First-principles data

hexagonal niobium diboride (NbB₂) (space group No. 191), Clᵢ migration, in the fastest direction, along [001], under 1 bar of Cl2, as if the solution stayed dilute and no compound formed by r2SCAN + harmonic transition-state theory (remark: not checked against measurements; the real crystal is probably full of vacancies, unlike this ideal one; the small cell strains the interstitial, raising its energy; the small cell strains the saddle, raising its energy) → log10 permeability in atoms/(m·s) at 100 °C -145.6, log10 permeability in atoms/(m·s) at 400 °C -72.9, log10 permeability in atoms/(m·s) at 800 °C -39.2
ZrN (space group Fm-3m), Br migration by the interstitial mechanism, at rest Br takes a site of N and pushes that atom out, under 1 bar of Br2, as if the solution stayed dilute and no compound formed by PBEsol + harmonic transition-state theory on rescaled r2SCAN geometries and vibrations (remark: not checked against measurements; the small cell strains the interstitial, raising its energy; the small cell strains the saddle, raising its energy) → log10 permeability in atoms/(m·s) at 100 °C -141.0, log10 permeability in atoms/(m·s) at 400 °C -70.5, log10 permeability in atoms/(m·s) at 800 °C -37.8
hexagonal tungsten carbide (WC) (space group No. 187), Bᵢ migration, on the way B takes a site of C and pushes that atom out, in the fastest direction, within the (001) plane, under 1 bar each of B2H6 and H2, as if the solution stayed dilute and no compound formed by RPBE + harmonic transition-state theory on rescaled r2SCAN geometries and vibrations (remark: not checked against measurements; a lower path may have been missed; beyond the dilute limit, so only a formal value) → log10 permeability in atoms/(m·s) at 400 °C -9.7, log10 permeability in atoms/(m·s) at 800 °C 4.3
hexagonal tantalum diboride (TaB₂) (space group No. 191), Cᵢ migration, in the fastest direction, within the (001) plane, under 1 bar each of CH4 and H2, as if the solution stayed dilute and no compound formed by r2SCAN+rVV10 + harmonic transition-state theory on rescaled r2SCAN geometries and vibrations (remark: not checked against measurements; the real crystal is probably full of vacancies, unlike this ideal one) → log10 permeability in atoms/(m·s) at 100 °C -69.1, log10 permeability in atoms/(m·s) at 400 °C -26.1, log10 permeability in atoms/(m·s) at 800 °C -5.9